DFT results

InGeS3, neutral In vacancy defect in a sheet, 30-atom cell, from the pure elements by SevenNet-0 (machine-learned potential) => defect formation energy 0.81 eV
CdSn5Se6 in C2/m, (010) facet, 6.3 Å film by r2SCAN => work function 4.41 eV
CaPtAl in Pbcm, neutral Pt-on-Ca antisite defect, 24-atom cell by r2SCAN (remark: doubtful: the result may have an error that comes from the set-up or the analysis) => mean outward shift of the defect site's first shell of neighbours -0.049 Å
InAlTe3 in P21/c, (001) surface, 11.1 Å film by LDA (remark: doubtful: it includes the strain energy of another functional's geometry) => surface energy 0.39 J/m²
Ca3Pd2Sn3 in C2/m, (010) facet, 11.5 Å film by BEEF-vdW => work function 4.12 eV
CoNiAs in P-62m, neutral H interstitial, 27-atom cell, from the pure elements by PBEsol => defect formation energy 0.41 eV
Y2MnPt3Al4 in C222, Tl atom occupying an Al lattice site (site 2 of 3), 1 in 12 by HSE06 (remark: doubtful: it includes the strain energy of another functional's geometry) => substitution energy 2.06 eV
HfZrCN in P3m1, neutral Zr-on-Hf antisite defect (site 1 of 3), 36-atom cell, from the pure elements by r2SCAN => defect formation energy 0.04 eV